{"compound": "KEuPO4", "space_group": "Pnma, orthorhombic", "method": "DFT (r2SCAN)", "net magnetization [μ_B/atom]": 1.0}
{"compound": "Li2MgPuO4", "space_group": "I-4m2", "method": "r2SCAN+U", "net magnetization [μ_B/atom]": 0.0}
{"compound": "CaEuCd2Pb2", "space_group": "P3m1, trigonal", "method": "DFT (r2SCAN)", "net magnetization [μ_B/atom]": 0.0}
{"compound": "Fe5Co6Zn", "space_group": "Immm, orthorhombic", "method": "DFT (r2SCAN)", "net magnetization [μ_B/atom]": 2.0}
{"compound": "LaCu2Ga", "space_group": "P6_3/mmc, hexagonal", "method": "DFT (r2SCAN)", "net magnetization [μ_B/atom]": 0.1}
{"compound": "TiCu2Zn4", "space_group": "Cmmm, orthorhombic", "method": "DFT (r2SCAN)", "net magnetization [μ_B/atom]": 0.0}
{"compound": "RbCr(PO4)2", "space_group": "P-3", "method": "r2SCAN+U", "net magnetization [μ_B/atom]": 0.1}
{"compound": "KCu2H3Se2O10", "space_group": "C2/m, monoclinic", "method": "r2SCAN+U", "net magnetization [μ_B/atom]": 0.1}
{"compound": "K2Na(O2)2", "space_group": "Ibam, orthorhombic", "method": "DFT (r2SCAN)", "net magnetization [μ_B/atom]": 0.1}
{"compound": "Ti6Co2Zn", "space_group": "Immm", "method": "DFT (r2SCAN)", "net magnetization [μ_B/atom]": 0.0}
{"compound": "Mg2VPd9", "space_group": "P4/mmm, tetragonal", "method": "DFT (r2SCAN)", "net magnetization [μ_B/atom]": 0.0}
{"compound": "RbNiNpSe3", "space_group": "P2_1/m, monoclinic", "method": "r2SCAN+rVV10", "net magnetization [μ_B/atom]": 0.0}
{"compound": "La5Mg2", "space_group": "C2/m, monoclinic", "method": "DFT (r2SCAN)", "net magnetization [μ_B/atom]": 0.0}
{"compound": "Ce2NpN4", "space_group": "Pbam", "method": "DFT (r2SCAN)", "net magnetization [μ_B/atom]": 0.4}
{"compound": "MgMnAu6", "space_group": "C2/m, monoclinic", "method": "DFT (r2SCAN)", "net magnetization [μ_B/atom]": 0.0}
{"compound": "Sr6CoRu2O12", "space_group": "C2/m, monoclinic", "method": "r2SCAN+U", "net magnetization [μ_B/atom]": 0.0}